Simulation summary

Within PET-OMat-S (machine-learned potential), Ti_Al (next to 6 Al and 8 Ru) in Ru₂Al₃ in #139 (1-in-15 replacement) is found to have an energy of substitution of -0.5 eV.
Within PBEsol, Sc₂Pd₂Ge(100) surface in #15 (8.5 Å thin film) is found to have a work function of 3.3 eV.
Sr₂Sb₂O₂Te₃ in #12 was studied in PBEsol, where its average volume per atom equals 26 Å^3/atom.
Se_S[0] (site 1 of 5) in Zn₇S₅SeTe in #160 (supercell of 42 atoms) was studied in r2SCAN, where its avg. 1NN radial relaxation around the defect (+ outward, − inward) equals 0.087 Å and its largest atomic shift in the host crystal equals 0.089 Å.